DFT results

Calculations on tetragonal Rh3W in I4/mmm, tetragonal with MACE-MPA-0 (machine-learned potential) (remark: without LO-TO splitting) yield a highest optical phonon frequency at Γ of 210 1/cm.

With MEAM (force field), we obtain for Cr3Co in Cmcm (remark: without LO-TO splitting) a highest optical phonon frequency at Γ of 259 1/cm.

Calculations on tetragonal PtRu3GeSi3 in P4mm, tetragonal with MACE-MPA-0 (machine-learned potential) (remark: without LO-TO splitting) yield a highest optical phonon frequency at Γ of 360 1/cm.

With DFT (PBEsol), we obtain for Ti2TaSb in P4/mmm (remark: without LO-TO splitting) a highest optical phonon frequency at Γ of 256 1/cm.

Calculations on RhPt2Zn3 in P4/mmm with PET-OMat-S (machine-learned potential) (remark: without LO-TO splitting) yield a highest optical phonon frequency at Γ of 213 1/cm.

With PET-MAD-S 1.6 (machine-learned potential), we obtain for tetragonal InAu3Sb2 in I4/mmm, tetragonal (remark: without LO-TO splitting) a highest optical phonon frequency at Γ of 145 1/cm.

Calculations on Hf4NbC2N3 in Cm with PET-MAD-S 1.6 (machine-learned potential) (remark: without LO-TO splitting) yield a highest optical phonon frequency at Γ of 610 1/cm.

Calculations on tetragonal GaZn2AgO4 in I-42m, tetragonal with SevenNet-0 (machine-learned potential) (remark: without LO-TO splitting) yield a highest optical phonon frequency at Γ of 601 1/cm.

Calculations on Sn3Ge2S5Se5 in Cm with SevenNet-l3i5+D3(BJ) (machine-learned potential) (remark: without LO-TO splitting) yield a highest optical phonon frequency at Γ of 317 1/cm.

Calculations on orthorhombic SnSrS2 in Pmn21, orthorhombic with DFT (PBEsol) (remark: without LO-TO splitting) yield a highest optical phonon frequency at Γ of 235 1/cm.

With PET-OMAD-S (machine-learned potential), we obtain for monoclinic ordered Ga0.5Al1.5NP in Cm, monoclinic (remark: without LO-TO splitting) a highest optical phonon frequency at Γ of 652 1/cm.

With r2SCAN meta-GGA, we obtain for tetragonal NiPdPt3Fe5 in P4mm, tetragonal (remark: without LO-TO splitting) a highest optical phonon frequency at Γ of 263 1/cm.